Computed values

[r2SCAN+U] SrMnO₄B in Pnma: cv at 298 K = 0.549 J/(g K)
[r2SCAN meta-GGA] Li2MgGeO4 in Pmn21: cv at 298 K = 0.801 J/(g K)
[r2SCAN+rVV10] ordered Mg₀.₄Cd₀.₆Te₀.₂S₀.₈ in I-4m2: cv at 298 K = 0.357 J/(g K)
[r2SCAN meta-GGA] HgCu₂SiSeS₃ in Cm: cv at 298 K = 0.339 J/(g K)
[r2SCAN meta-GGA] Ruddlesden-Popper Zn₂K₃F₇: cv at 298 K = 0.711 J/(g K)
[r2SCAN meta-GGA] MgIn2S4 in Fd-3m: cv at 298 K = 0.415 J/(g K)
[r2SCAN+U] AgFeC₂O₆ in R-3: cv at 298 K = 0.557 J/(g K)
[r2SCAN meta-GGA] CuSbF₇ in Imma: cv at 298 K = 0.576 J/(g K)
[r2SCAN+U] Ho2NiB4O10 in P21/c: cv at 298 K = 0.419 J/(g K)
[r2SCAN+rVV10] Bi₂OF₄ in C2/c: cv at 298 K = 0.303 J/(g K)
[r2SCAN+rVV10] ordered Hf₀.₅Zr₀.₅S₃ in Pm: cv at 298 K = 0.381 J/(g K)
[r2SCAN meta-GGA] Pb₈ZnB₆O₁₈ in R-3: cv at 298 K = 0.281 J/(g K)
[r2SCAN meta-GGA] Cs₂Al₂O₉P₂ in P-1: cv at 298 K = 0.476 J/(g K)
[r2SCAN meta-GGA] HfCrCuS₄ in Cm: cv at 298 K = 0.372 J/(g K)
[r2SCAN meta-GGA] TlBiP2S6 in P21: cv at 298 K = 0.325 J/(g K)
[r2SCAN meta-GGA] MgHfO₃ (magnesium hafnate) in R-3: cv at 298 K = 0.378 J/(g K)
[r2SCAN+rVV10] ordered Cd₀.₅Zn₀.₅Te in P-4m2: cv at 298 K = 0.224 J/(g K)
[r2SCAN+U] VY₃O₆ in R-3: cv at 298 K = 0.481 J/(g K)
[r2SCAN meta-GGA] PtKIO₆ in P312: cv at 298 K = 0.362 J/(g K)
[r2SCAN+rVV10] AuAgBaGeSe₄ in C2: cv at 298 K = 0.231 J/(g K)
[r2SCAN meta-GGA] CrY₂O₆ in C2/c: cv at 298 K = 0.521 J/(g K)
[r2SCAN+U] CrSrAsO₆ in P312: cv at 298 K = 0.523 J/(g K)
[r2SCAN meta-GGA] CaSO4 in P6422: cv at 298 K = 0.723 J/(g K)
[r2SCAN+rVV10] InTeI in P2₁/c: cv at 298 K = 0.198 J/(g K)
[r2SCAN+rVV10] GeB₂F₈ in C2: cv at 298 K = 0.780 J/(g K)
[r2SCAN meta-GGA] ZnPrSbO in P4/nmm: cv at 298 K = 0.266 J/(g K)
[r2SCAN+U+rVV10] Cr₃In₂F₈ in P-1: cv at 298 K = 0.527 J/(g K)
[r2SCAN+U] Fe2Mo3O12 in Pbcn: cv at 298 K = 0.531 J/(g K)
[r2SCAN meta-GGA] Sc₂Cu₂Ba₃O₅S₂ in I4/mmm: cv at 298 K = 0.395 J/(g K)
[r2SCAN meta-GGA] HfNa₂Si₂O₇ in P-1: cv at 298 K = 0.538 J/(g K)
[r2SCAN meta-GGA] Al₂AuCuO₄ in P-6m2: cv at 298 K = 0.379 J/(g K)
[r2SCAN meta-GGA] CuMgSe₂O₈ in P2₁/c: cv at 298 K = 0.575 J/(g K)